First-principles data

We ran r2SCAN meta-GGA on hexagonal ordered Hf0.5Zr0.5N (space group P-6m2, #187) (50% unlike-species pairs, P-6m2 ordering) (remark: doubtful: it includes the strain energy of another functional's geometry) and found that its total energy with respect to the P-6m2 configuration with 25% unlike-atom pairs is -1.788 meV atom⁻¹.

When orthorhombic ordered Ta0.5Nb0.5N (space group Imm2, #44) is calculated with rev-vdW-DF2 (remark: doubtful: it includes the strain energy of another functional's geometry), the total energy with respect to the P-6m2 configuration with 25% unlike-atom pairs is 2.153 meV atom⁻¹.